Calculated properties

MACE-MPA-0 (machine-learned potential) run on In4GaB2P7 [Imm2, no. 44] finished: shear modulus (VRH average) = 29.18 GPa, VRH-averaged elastic modulus E = 76.87 GPa, Poisson's ratio νH in the Hill approximation = 0.317, Vickers hardness (empirical model) = 4.406 GPa, isotropic aggregate VP = 5.013 km/s, polycrystalline shear wave velocity = 2.593 km/s
PET-OMat-S (machine-learned potential) run on ScAgZrSe4 [Imma, no. 74] finished: shear modulus (VRH average) = 17.91 GPa, VRH-averaged elastic modulus E = 48.81 GPa, Poisson's ratio νH in the Hill approximation = 0.362, isotropic aggregate VP = 4.004 km/s, polycrystalline shear wave velocity = 1.861 km/s, Debye characteristic temperature from elastic data = 211.5 K